Relaxed structures from a DFT study of interstitial H near the interface of HfO2/SiO2 on Si(001)

They can include metastable forms and reference structures, such as a clean host or a free molecule. Learned potentials proposed many of the starting structures, and made any amorphous part.

A periodic cell (H5Hf33O130Si122, net moment 1 μB), relaxed in HSE06:
290
Lattice="10.8885 0 0 0 10.8885 0 1.0762 -0.3654 37.9438" pbc="T T T"
O 2.844 2.7 0.219
Si 4.025 3.818 0.266
Si 1.985 6.997 0.343
O 8.315 8.087 0.292
Si 9.461 9.23 0.267
Si 1.583 1.692 0.401
Si 4.093 9.348 0.386
Si 7.518 1.771 0.545
Si 7.192 6.938 0.495
Si 9.182 3.551 0.609
Si 2.825 0.013 1.609
Si 0.243 8.107 1.564
Si 8.476 -0.007 1.723
Si 5.674 2.745 1.655
Si 3.019 5.427 1.723
Si 5.618 8.168 1.742
Si 8.303 5.348 1.81
Si 0.093 2.724 1.859
Si 4.266 1.343 2.962
Si 9.779 6.759 2.995
Si 1.527 9.502 2.995
Si 7.026 9.54 3.035
Si 1.556 4.12 3.058
Si 4.33 6.775 3.119
Si 9.773 1.265 3.196
Si 6.917 4.069 3.158
Si 5.625 -0.001 4.383
Si 2.925 2.704 4.375
Si 8.342 2.679 4.448
Si 0.209 5.452 4.442
Si 8.396 8.136 4.371
Si 2.907 8.162 4.392
Si 5.633 5.436 4.533
Si 0.251 10.804 4.496
Si 1.599 1.343 5.782
Si 6.974 1.333 5.778
Si 4.243 4.051 5.796
Si 9.727 4.062 5.774
Si 1.561 6.814 5.776
Si 7.048 6.806 5.797
Si 4.281 9.517 5.758
Si 9.728 9.467 5.79
Si 8.357 -0.032 7.114
Si 0.209 2.699 7.133
Si 5.63 2.702 7.138
Si 2.903 5.442 7.135
Si 5.656 8.163 7.137
Si 2.946 -0.009 7.159
Si 8.385 5.422 7.163
Si 11.087 8.129 7.163
Si 9.709 1.334 8.471
Si 4.306 1.354 8.52
Si 1.554 4.088 8.488
Si 6.992 4.055 8.492
Si 4.288 6.783 8.485
Si 9.736 6.781 8.533
Si 1.564 9.501 8.491
Si 7.021 9.519 8.499
Si 11.05 -0.048 9.825
Si 2.948 2.76 9.837
Si 5.688 0 9.866
Si 8.341 2.681 9.851
Si 5.642 5.42 9.858
Si 11.091 5.417 9.883
Si 2.946 8.156 9.853
Si 8.36 8.15 9.877
Si 1.554 1.353 11.065
Si 9.676 4.061 11.19
Si 1.58 6.798 11.208
Si 6.98 6.79 11.217
Si 4.349 9.511 11.191
Si 7.019 1.335 11.282
Si 4.311 4.082 11.267
Si 9.7 9.513 11.259
Si 2.963 0.064 12.398
Si 11.053 2.63 12.428
Si 8.331 5.436 12.574
Si 2.961 5.498 12.599
Si 11.104 8.149 12.57
Si 5.675 8.159 12.629
Si 8.323 -0.064 12.689
Si 5.671 2.708 12.654
Si 1.523 4.023 13.692
Si 1.664 9.583 13.733
Si 4.272 1.292 13.925
Si 9.776 1.299 13.917
Si 9.726 6.795 13.92
Si 7.003 4.099 14.025
Si 4.247 6.902 14.042
Si 6.999 9.456 14.145
Si 2.615 2.507 15.06
Si 10.93 5.159 15.058
Si 0.553 0.162 15.153
Si 8.715 2.938 15.187
Si 3.274 8.761 15.216
Si 5.094 10.381 15.226
Si 5.843 5.749 15.315
Si 8.243 7.828 15.461
O 1.556 1.375 15.564
O 9.833 4.059 15.63
O 7.06 6.747 15.73
H 0.83 5.78 16.141
O 3.024 3.326 16.39
O 8.174 2.164 16.51
O 11.205 10.232 16.546
H 5.377 -0.078 16.623
O 5.103 5.412 16.716
O 2.493 8.654 16.675
O 8.914 8.086 16.933
Si 1.289 9.361 17.538
O 6.471 3.552 17.832
Si 7.85 2.718 18.006
Si 2.572 3.382 17.951
O 10.035 5.918 17.967
O 1.057 3.993 18.064
Si 5.312 4.641 18.121
Si 9.789 7.503 18.194
O 11.229 8.24 18.198
O 2.65 1.896 18.542
O 9.214 3.487 18.458
O 3.822 4.199 18.608
Si 10.49 4.504 18.648
O 1.965 10.27 18.68
O 7.424 1.526 18.975
O 5.951 5.552 19.284
Si 2.059 0.769 19.529
O 9.016 7.76 19.61
O 11.443 1.272 19.882
O 6.652 10.09 19.975
O 10.7 4.748 20.208
Si 7.517 0.558 20.261
O 9.118 0.287 20.416
Si 6.385 5.202 20.815
O 2.932 0.609 20.861
Si 10.377 1.049 21.054
O 7.821 4.536 21.073
Si 9.196 8.007 21.215
Hf 5.985 8.822 21.323
O 5.269 4.188 21.436
O 6.387 6.683 21.486
O 10.367 8.962 21.577
O 7.07 1.215 21.65
O 3.236 5.781 21.662
Hf 9.706 4.483 21.844
O 4.135 8.244 21.8
O 10.028 2.436 21.884
O 7.86 8.586 22.034
O 9.308 6.593 22.05
O 1.549 7.726 22.141
O 2.855 3.168 22.171
Si 3.878 4.398 22.2
O 11.019 0.295 22.331
Si 3.014 7.22 22.352
O 5.39 10.29 22.59
Hf 3.143 1.059 22.79
O 11.276 4.825 23.145
Hf 0.692 9.255 23.123
Hf 7.582 6.674 23.331
O 2.588 9.977 23.271
Hf 6.576 0.869 23.549
O 4.892 1.966 23.58
O 1.581 1.838 23.712
O 3.833 4.638 23.847
O 6.471 5.048 23.811
O 8.854 4.892 23.933
Hf 10.433 1.568 23.961
O 8.403 2.012 23.997
O 3.358 7.258 24.021
O 5.877 7.653 24.014
Hf 1.84 3.851 24.184
Hf 4.429 9.236 24.151
Hf 10.422 6.053 24.742
O 11.457 7.849 24.651
O 10.636 10.632 24.722
O 8.73 7.462 24.786
O 6.216 10.179 24.908
Hf 7.487 3.636 25.012
Hf 5.042 5.952 24.982
O 3.709 0.349 25.055
O 11.008 3.092 25.257
O 1.381 5.51 25.448
O 6.573 1.706 25.528
Hf 4.537 2.214 25.719
O 2.714 3.03 25.89
O 5.575 4.035 25.909
Hf 2.154 7.342 26.01
O 3.707 8.8 26.034
O 6.697 6.29 26.316
O 3.757 6.06 26.494
O 8.606 9.786 26.519
O 9.796 6.02 26.612
Hf 6.818 -0.243 26.78
O 1.459 0.798 26.846
Hf 8.3 7.601 26.798
Hf 10.522 10.46 26.785
O 7.979 3.781 26.899
O 1.275 9.145 26.863
Hf 3.011 10.491 26.93
O 9.924 1.488 27.021
Hf 0.941 2.736 27.183
O 4.687 0.912 27.34
O 6.519 8.825 27.576
Hf 6.507 4.945 27.9
O 1.943 6.928 28.05
O 9.964 7.948 28.034
O 7.26 1.162 28.173
O 10.377 3.943 28.203
O 2.245 3.817 28.321
Hf 8.866 2.524 28.366
O 4.913 3.693 28.45
Hf 3.379 5.498 28.488
O 8.026 6.188 28.542
Hf 9.962 5.882 28.769
O 5.224 6.419 28.847
O 10.615 10.361 28.838
O 2.78 9.725 28.877
Hf 0.825 8.539 28.971
Hf 5.591 1.892 29.202
O 0.918 1.908 29.322
O 7.298 3.492 29.404
Hf 5.792 8.354 29.434
O 5.417 10.503 29.621
O 3.728 1.528 29.897
O 11.101 6.954 30.106
Hf 2.353 3.003 30.221
O 9.257 1.889 30.252
O 2.903 5.15 30.363
O 7.436 8.229 30.357
Hf 3.626 10.377 30.535
Hf 10.894 0.523 30.564
O 9.546 4.67 30.785
O 11.761 9.414 30.847
O 4.487 8.541 30.965
O 5.874 2.46 31.241
Hf 7.938 3.246 31.393
O 1.883 0.966 31.58
O 1.086 3.751 31.657
Si 7.797 8.41 31.925
O 3.557 3.455 32.029
Si 10.609 4.542 31.99
O 7.058 4.888 32.114
O 9.255 7.859 32.18
Hf 11.263 7.909 32.152
O 9.945 0.172 32.299
O 2.403 7.29 32.298
O 7.568 9.965 32.273
Hf 2.578 5.312 32.446
Si 4.815 2.585 32.482
O 11.253 5.859 32.635
O 3.014 9.851 32.581
O 7.852 1.73 32.657
O 6.62 7.565 32.73
O 4.186 1.12 32.82
Si 8.461 0.266 32.915
Si 2.672 0.487 32.946
O 4.761 6.023 33.006
O 9.819 3.617 33.111
Si 6.402 5.958 33.095
Hf 4.197 8.113 33.12
O 5.42 3.253 33.846
O 11.188 8.723 33.977
H 5.115 9.466 34.026
O 1.891 0.796 34.297
O 2.403 5.149 34.421
O 8.311 0.068 34.543
O 7.196 5.818 34.526
Si 10.003 3.441 34.751
O 3.364 7.57 34.873
O 11.512 2.882 35.152
O 8.82 2.503 35.299
O 9.635 4.897 35.346
O 9.244 7.455 35.3
Si 1.953 1.934 35.44
O 3.496 2.478 35.383
Si 5.115 2.745 35.361
Si 2.401 6.403 35.425
Si 10.75 8.105 35.372
Si 7.839 1.23 35.542
Si 8.481 6.043 35.481
O 6.232 1.563 35.553
O 11.789 6.936 35.775
O 5.417 3.755 36.629
O 10.798 9.181 36.641
O 1.86 1.228 36.914
O 2.819 5.829 36.917
O 7.853 5.977 36.995
O 8.169 0.758 37.06
H 5.811 9.548 37.121
H 10.764 3.635 37.245
O 4.082 7.839 37.92

A periodic cell (H9Hf66O260Si244, charge +1), relaxed in HSE06:
579
Lattice="10.8885 10.8885 0 -10.8885 10.8885 0 1.0762 -0.3654 37.9438" pbc="T T T"
O -8.015 13.602 0.127
O 2.859 13.607 0.146
O -2.555 8.098 0.198
O -2.564 18.992 0.198
Si -1.419 9.255 0.272
Si -6.844 14.73 0.305
Si 4.032 14.735 0.29
Si -1.424 20.147 0.262
Si 1.622 1.714 0.44
Si 2.012 7.056 0.427
Si -6.775 9.38 0.427
Si 4.108 9.387 0.435
Si 1.598 12.614 0.421
Si 2.008 17.94 0.372
Si -3.679 6.966 0.504
Si -3.685 17.857 0.496
Si -1.709 3.563 0.625
Si -3.38 12.679 0.579
Si 7.504 12.677 0.584
Si -1.709 14.458 0.618
Si 0.247 19.033 1.544
Si 0.243 8.148 1.572
Si -8.044 10.93 1.634
Si 2.83 10.941 1.624
Si 3.035 5.446 1.737
Si -5.248 8.187 1.749
Si 5.64 8.19 1.749
Si -2.404 10.897 1.713
Si 8.485 10.896 1.714
Si -5.207 13.661 1.673
Si 5.672 13.667 1.663
Si 3.026 16.346 1.715
Si -2.574 5.379 1.807
Si -2.576 16.271 1.799
Si 0.111 2.755 1.854
Si 0.105 13.649 1.854
Si -1.103 6.786 3.007
Si -9.359 9.527 3
Si 1.535 9.537 3.008
Si -3.851 9.566 3.047
Si 7.037 9.568 3.049
Si -6.611 12.262 2.988
Si 4.273 12.265 2.981
Si -1.098 17.679 2.993
Si 1.56 4.148 3.078
Si -6.545 6.794 3.123
Si 4.35 6.799 3.132
Si 1.561 15.045 3.066
Si -1.1 1.284 3.188
Si -3.963 4.103 3.16
Si -1.101 12.177 3.187
Si -3.958 14.997 3.162
Si -2.535 2.703 4.431
Si 0.216 5.483 4.445
Si -7.973 8.185 4.382
Si -2.483 8.161 4.373
Si 2.916 8.188 4.387
Si -5.252 10.911 4.386
Si 5.632 10.913 4.382
Si -7.956 13.622 4.383
Si -2.535 13.592 4.433
Si 2.929 13.626 4.375
Si 0.215 16.375 4.437
Si -2.48 19.049 4.367
Si -5.244 5.464 4.534
Si -10.629 10.832 4.494
Si 0.257 10.837 4.497
Si -5.241 16.352 4.539
Si -1.155 4.085 5.77
Si 4.255 4.079 5.802
Si -3.831 6.832 5.801
Si 1.571 6.842 5.779
Si -6.601 9.539 5.756
Si -1.15 9.494 5.793
Si 4.289 9.541 5.758
Si -3.902 12.25 5.777
Si 6.985 12.249 5.774
Si -9.281 12.254 5.786
Si 1.608 12.26 5.784
Si -1.153 14.977 5.767
Si 4.253 14.967 5.798
Si -3.827 17.722 5.801
Si 1.57 17.73 5.775
Si -1.15 20.382 5.79
Si 0.215 2.724 7.127
Si 2.913 5.47 7.132
Si -5.226 8.189 7.133
Si 5.665 8.189 7.133
Si -2.523 10.884 7.109
Si 8.366 10.883 7.106
Si -5.248 13.615 7.135
Si 0.215 13.616 7.126
Si 5.64 13.615 7.132
Si 2.912 16.358 7.129
Si -2.495 5.445 7.158
Si 0.209 8.156 7.16
Si -7.933 10.902 7.155
Si 2.954 10.905 7.154
Si -2.493 16.334 7.158
Si 0.21 19.044 7.159
Si -1.171 1.359 8.467
Si -3.888 4.08 8.489
Si 1.562 4.113 8.482
Si -6.593 6.808 8.483
Si -1.143 6.804 8.529
Si 4.297 6.809 8.483
Si -9.315 9.526 8.491
Si -3.86 9.545 8.494
Si 1.574 9.528 8.49
Si 7.03 9.546 8.494
Si -1.17 12.249 8.467
Si -6.572 12.265 8.516
Si 4.317 12.266 8.515
Si -3.886 14.969 8.49
Si 1.563 15.002 8.482
Si -1.142 17.693 8.528
Si 2.955 2.783 9.828
Si -7.934 8.179 9.85
Si 2.955 8.18 9.849
Si 0.171 10.867 9.819
Si 11.059 10.866 9.819
Si -2.538 13.595 9.845
Si 8.349 13.594 9.845
Si 2.956 13.672 9.827
Si -5.239 5.444 9.852
Si 0.212 5.441 9.876
Si 5.65 5.445 9.852
Si -2.52 8.176 9.868
Si 8.369 8.176 9.868
Si -5.192 10.911 9.861
Si 5.697 10.911 9.86
Si 0.213 16.33 9.877
Si 1.564 1.377 11.06
Si 1.564 12.266 11.06
Si -1.202 4.084 11.183
Si -3.9 6.816 11.207
Si 1.587 6.82 11.206
Si 6.989 6.816 11.207
Si -6.531 9.532 11.187
Si 4.358 9.533 11.187
Si -1.201 14.973 11.184
Si 1.587 17.709 11.207
Si 4.317 4.105 11.26
Si -1.181 9.538 11.253
Si 9.708 9.537 11.253
Si -3.859 12.246 11.276
Si 7.029 12.246 11.277
Si 4.317 14.993 11.26
Si 0.175 2.653 12.417
Si -7.918 10.973 12.388
Si 2.97 10.973 12.389
Si 0.176 13.542 12.418
Si -2.548 5.464 12.558
Si 2.967 5.517 12.593
Si -5.204 8.18 12.621
Si 0.222 8.173 12.565
Si 5.684 8.181 12.621
Si -5.21 13.618 12.645
Si 5.678 13.618 12.645
Si -2.548 16.352 12.559
Si 2.967 16.405 12.594
Si 0.222 19.062 12.566
Si -2.556 10.849 12.685
Si 8.333 10.849 12.685
Si 1.531 4.043 13.689
Si -9.218 9.605 13.729
Si 1.67 9.605 13.729
Si 1.531 14.932 13.691
Si -1.157 6.817 13.914
Si -6.609 12.203 13.914
Si -1.099 12.211 13.91
Si 4.28 12.203 13.914
Si 9.789 12.211 13.911
Si -1.157 17.705 13.915
Si -6.634 6.923 14.036
Si 4.254 6.924 14.035
Si -3.874 15.013 14.007
Si 7.014 15.014 14.007
Si -3.882 9.48 14.138
Si 7.006 9.48 14.138
Si 2.621 2.52 15.049
Si 0.046 5.18 15.048
Si 2.622 13.408 15.049
Si 0.045 16.068 15.049
Si 0.565 0.187 15.146
Si 0.564 11.075 15.146
Si -2.162 2.97 15.165
Si -7.606 8.779 15.202
Si 3.281 8.779 15.203
Si -5.789 10.404 15.216
Si 5.1 10.404 15.216
Si -2.162 13.858 15.166
Si -5.031 5.769 15.298
Si 5.857 5.769 15.297
Si -2.646 7.846 15.451
Si 8.243 7.846 15.45
O 1.565 1.398 15.586
O -1.048 4.085 15.649
O 1.565 12.286 15.587
O -1.048 14.973 15.649
O -3.824 6.766 15.754
O 7.064 6.766 15.754
H 0.83 5.803 16.135
H 0.83 16.691 16.136
O 3.045 3.336 16.388
O 3.045 14.223 16.39
O 0.322 10.254 16.547
O -2.718 13.09 16.496
O 8.168 13.092 16.496
O 0.323 21.143 16.547
H -5.51 10.831 16.616
H 5.378 10.831 16.617
O 5.126 5.402 16.705
O 2.5 8.663 16.673
O 5.128 16.288 16.707
O 2.501 19.551 16.673
O -1.976 8.102 16.938
O -1.975 18.991 16.938
Si 1.293 9.371 17.517
Si 1.295 20.259 17.517
Si 2.583 3.396 17.934
Si 2.583 14.284 17.935
O -4.42 14.432 17.896
O 6.468 14.432 17.902
O -0.848 5.932 17.982
Si -3.028 13.615 17.991
Si 7.861 13.615 17.993
O -0.848 16.821 17.983
O 1.066 3.998 18.067
Si 5.312 4.648 18.109
O 1.065 14.886 18.066
Si 5.311 15.536 18.112
Si -1.094 7.52 18.179
O 0.342 8.261 18.207
Si -1.092 18.409 18.177
O 0.344 19.148 18.206
O -1.669 3.494 18.476
O -1.671 14.383 18.476
O 3.822 4.218 18.613
Si -0.39 4.51 18.628
O -8.226 12.803 18.55
O 2.661 12.804 18.552
O 3.821 15.106 18.614
Si -0.391 15.398 18.627
O -8.919 10.272 18.68
O 1.968 10.272 18.68
O -3.416 12.4 18.958
O 7.477 12.397 18.957
O -4.951 5.572 19.288
O 5.939 5.571 19.285
Si -8.827 11.663 19.501
Si 2.06 11.663 19.503
O -1.864 7.761 19.618
O -1.86 18.653 19.617
O 0.558 1.279 19.876
O 0.556 12.166 19.878
O -4.226 10.091 19.971
O 6.666 10.09 19.97
O -0.181 4.745 20.203
Si -3.358 11.449 20.245
Si 7.534 11.448 20.244
O -0.181 15.632 20.202
O -1.768 11.155 20.452
O 9.124 11.153 20.454
Si -4.518 5.197 20.802
Si -4.518 16.085 20.799
O -7.963 11.502 20.852
O 2.924 11.501 20.853
Si -0.497 1.043 21.047
Si -0.501 11.931 21.047
O -3.076 4.549 21.094
O -3.076 15.44 21.096
Si -1.694 7.997 21.214
Si -1.69 18.888 21.213
Hf -4.895 8.808 21.286
Hf 5.993 8.808 21.284
O -5.623 15.062 21.435
O 5.268 15.063 21.44
O -4.528 6.669 21.502
O 6.359 6.67 21.498
O -0.541 8.961 21.617
O -3.825 12.115 21.633
O 7.066 12.113 21.631
O -0.54 19.852 21.621
O 3.241 5.783 21.669
O 3.243 16.671 21.673
Hf -1.18 4.479 21.812
Hf -1.178 15.367 21.812
O -0.856 2.426 21.893
O -6.738 8.251 21.896
O 4.149 8.251 21.891
O -0.859 13.314 21.893
O -3.044 8.563 22.029
O 7.845 8.561 22.026
O -1.575 6.587 22.066
O 1.553 7.728 22.149
O -1.571 17.476 22.062
O 2.835 3.174 22.171
Si 3.876 4.39 22.19
O 2.839 14.062 22.174
Si 3.878 15.279 22.196
O 1.554 18.617 22.152
O 0.168 0.3 22.328
O 0.159 11.185 22.328
Si 3.011 7.211 22.37
Si 3.012 18.098 22.375
O -5.469 10.268 22.575
O 5.418 10.27 22.571
Hf -7.766 11.947 22.76
Hf 3.125 11.948 22.761
O 0.381 4.823 23.147
Hf 0.694 9.258 23.123
O 0.38 15.71 23.147
Hf 0.696 20.145 23.128
Hf -3.32 6.645 23.316
O -8.294 9.985 23.282
O 2.592 9.984 23.279
Hf -3.315 17.533 23.309
Hf -4.318 11.753 23.517
Hf 6.573 11.752 23.515
O -6.011 12.836 23.568
O 4.881 12.837 23.57
O 1.583 1.843 23.729
O 1.58 12.729 23.722
O 3.834 4.619 23.847
O -4.426 5.023 23.832
O -4.425 15.91 23.826
Hf -0.456 1.565 23.937
O -2.041 4.879 23.946
Hf -0.457 12.453 23.939
O 3.834 15.508 23.852
O -2.042 15.77 23.943
O 3.34 7.229 24.044
O 5.876 7.619 24.042
O -2.489 12.889 24.003
O 8.401 12.889 24.002
O 3.341 18.117 24.049
O -5.013 7.619 24.051
Hf -6.446 9.208 24.12
Hf 4.441 9.21 24.116
Hf 1.837 3.853 24.171
Hf 1.836 14.738 24.173
Hf -0.474 6.049 24.723
O 0.564 7.849 24.657
O -0.253 10.636 24.732
O 10.634 10.636 24.73
Hf -0.471 16.94 24.721
O 0.565 18.738 24.66
O -2.171 7.449 24.782
O -2.173 18.343 24.774
O -4.673 10.17 24.893
O 6.213 10.17 24.89
Hf 5.041 5.935 24.979
Hf -3.393 14.512 25.012
Hf 7.495 14.512 25.014
Hf 5.035 16.823 24.993
O -7.181 11.239 25.08
O 3.706 11.235 25.075
O 0.106 3.085 25.257
O 0.108 13.968 25.258
O 1.366 5.504 25.453
O -4.326 12.583 25.524
O 6.567 12.58 25.525
O 1.365 16.391 25.454
Hf -6.361 13.094 25.7
Hf 4.529 13.093 25.701
O 2.704 3.035 25.9
O 2.706 13.913 25.892
O -5.309 14.915 25.938
O 5.579 14.911 25.939
Hf 2.143 7.341 25.994
O -7.187 8.791 26.024
O 3.7 8.788 26.021
Hf 2.148 18.223 26.006
O -4.197 6.285 26.337
O 6.686 6.289 26.333
O 3.743 6.038 26.496
O -2.276 9.775 26.523
O 8.605 9.784 26.515
O 3.745 16.931 26.511
O -1.104 6.012 26.607
O -1.115 16.902 26.6
Hf -4.057 10.654 26.747
Hf 6.825 10.666 26.744
Hf -2.59 7.587 26.78
Hf 8.295 7.596 26.77
Hf -0.36 10.45 26.783
Hf 10.524 10.445 26.782
O 1.453 0.793 26.863
O -2.908 3.765 26.913
O 1.274 9.136 26.873
Hf -7.872 10.488 26.908
Hf 3.02 10.487 26.906
O 1.456 11.678 26.866
O -2.911 14.657 26.913
O 1.274 20.029 26.872
O -0.959 1.475 27.046
O -0.963 12.361 27.048
Hf 0.925 2.729 27.144
Hf 0.932 13.617 27.153
O -6.209 11.819 27.357
O 4.686 11.805 27.351
O -4.384 8.839 27.563
O 6.498 8.847 27.562
Hf -4.385 4.93 27.897
Hf -4.381 15.821 27.892
O -0.916 7.935 28.036
O -0.921 18.836 28.014
O 1.936 6.91 28.058
O 1.928 17.804 28.066
O -0.508 3.924 28.212
O -3.635 12.041 28.18
O 7.252 12.04 28.187
O -0.509 14.818 28.202
O 2.223 3.8 28.339
O 2.234 14.688 28.32
Hf 3.379 5.479 28.44
Hf -2.021 13.403 28.378
Hf 8.863 13.398 28.378
O -2.865 6.179 28.55
O -5.995 14.591 28.476
O 4.902 14.583 28.478
Hf 3.368 16.375 28.491
O -2.873 17.074 28.547
Hf -0.933 5.871 28.748
Hf -0.939 16.764 28.737
O -5.678 6.41 28.846
O 5.196 6.418 28.838
O -8.126 9.725 28.873
O 2.771 9.721 28.875
O -0.268 10.338 28.87
O 10.609 10.34 28.869
Hf 0.83 8.522 28.971
Hf 0.822 19.413 28.972
Hf -5.298 12.781 29.194
Hf 5.584 12.784 29.201
O 0.922 1.864 29.372
Hf -5.121 8.342 29.388
Hf 5.753 8.357 29.378
O 0.912 12.772 29.368
O -3.604 14.36 29.41
O 7.294 14.368 29.413
O -5.491 10.492 29.647
O 5.386 10.495 29.659
O -7.157 12.4 29.916
O 3.717 12.41 29.9
O 0.191 6.943 30.125
O 0.159 17.842 30.11
Hf 2.349 2.95 30.19
Hf 2.347 13.88 30.202
O -1.632 12.771 30.269
O 9.267 12.776 30.27
O 2.905 5.157 30.37
O -3.514 8.221 30.379
O 7.352 8.23 30.381
O 2.879 16.012 30.376
Hf -7.284 10.363 30.518
Hf 3.588 10.391 30.523
Hf -0.008 11.39 30.579
Hf 10.877 11.373 30.586
O -1.341 4.67 30.79
O -1.359 15.541 30.765
O -6.477 8.488 30.895
O 4.403 8.493 30.908
O 0.905 9.368 30.885
O 0.897 20.259 30.885
O -5.045 13.399 31.25
O 5.849 13.391 31.247
Hf -2.965 14.138 31.396
Hf 7.923 14.142 31.395
O 1.936 0.87 31.622
O 1.086 3.728 31.644
O 1.939 11.738 31.608
O 1.056 14.585 31.669
Si -3.18 8.413 31.943
Si 7.697 8.422 31.942
Si -0.289 4.513 31.99
Si -0.314 15.39 31.976
O 3.512 3.422 32.078
O -3.816 4.928 32.099
Hf 0.26 7.89 32.135
O 3.507 14.293 32.057
O -3.837 15.819 32.089
Hf 0.257 18.76 32.139
O -1.719 7.846 32.195
O -1.738 18.741 32.199
Hf 2.547 5.249 32.315
O 2.412 7.251 32.302
O -3.423 9.956 32.326
O 7.444 9.963 32.335
O -1.018 10.995 32.277
O 9.862 10.979 32.276
O 2.391 18.117 32.261
Si -6.059 13.508 32.52
Si 4.823 13.501 32.514
Hf 2.508 16.089 32.459
O 0.41 5.822 32.637
O -3.084 12.604 32.63
O 7.823 12.613 32.635
O 0.345 16.711 32.614
O -7.659 9.862 32.694
O 3.219 9.856 32.715
O -4.376 7.594 32.766
O 6.478 7.601 32.758
O 4.709 5.963 32.949
Hf 4.104 8.002 32.94
Si -2.485 11.146 32.928
Si 8.399 11.146 32.933
O -6.645 12.046 32.922
O 4.241 12.024 32.882
Hf -6.835 7.96 32.964
Si -8.141 11.376 32.997
Si 2.735 11.379 33
O 4.732 16.854 32.953
O -1.069 3.598 33.107
Si -4.509 5.947 33.106
Si 6.368 5.946 33.1
O -1.119 14.485 33.09
O 0.272 8.745 33.928
O -5.475 14.222 33.87
O 5.42 14.205 33.855
O 0.28 19.608 33.93
O 1.949 0.782 34.335
O 1.911 11.678 34.316
O 2.437 16.111 34.418
O 2.523 5.19 34.511
O -3.701 5.843 34.519
O 7.169 5.857 34.514
O -2.646 10.968 34.551
O 8.254 10.967 34.554
Si -0.915 14.327 34.75
Si -0.902 3.441 34.763
O 3.45 7.649 34.824
O 3.41 18.526 34.816
H 2.876 4.396 34.954
O 0.634 2.893 35.114
O 0.605 13.768 35.099
O -1.64 18.35 35.248
O 3.423 2.68 35.335
O -1.256 4.913 35.311
O -1.631 7.458 35.251
O -2.12 13.402 35.261
O 3.475 13.422 35.337
O 8.802 13.391 35.272
O -1.278 15.798 35.297
Si -0.154 8.155 35.354
Si -5.778 13.693 35.395
Si 5.1 13.684 35.383
Si 2.439 17.361 35.44
Si -0.146 19.028 35.365
Si 1.941 1.931 35.475
Si -2.413 6.059 35.493
Si 2.474 6.57 35.504
O -4.717 12.457 35.525
O 6.197 12.467 35.517
Si 1.946 12.841 35.458
Si -2.419 16.953 35.486
Si -3.092 12.136 35.569
Si 7.806 12.136 35.572
O 0.941 6.988 35.654
O 0.93 17.879 35.719
O -0.066 9.198 36.616
O -5.462 14.695 36.635
O 5.427 14.682 36.629
O -0.092 20.104 36.609
O 1.91 1.223 36.918
O 2.853 5.93 36.931
O 1.867 12.14 36.913
O 2.862 16.799 36.903
O -3.032 6 36.987
O -3.043 16.892 36.98
O -2.76 11.688 37.07
O 8.141 11.683 37.073
H -0.163 3.624 37.236
H -5.055 9.592 37.16
H 5.82 9.584 37.158
H -0.165 14.514 37.227
O -6.787 7.891 37.895
O 4.096 7.886 37.909
